fluorinated monoclinic HfO2(-111), with 18.3 F per nm², one impact of a neutral 50 eV Ar atom, incident at 75° from the normal, on a line that passes 0.66 Å from F 1.8 Å above the top and 1.29 Å from F 1.0 Å above the top, slab at 0 K, at the moment of the greatest force on the projectile
functional: RPBE on r2SCAN geometries
remark: not checked against measurements; one trajectory, not a mean
potential energy relative to the slab at rest and the projectile at infinity: 11.23 eV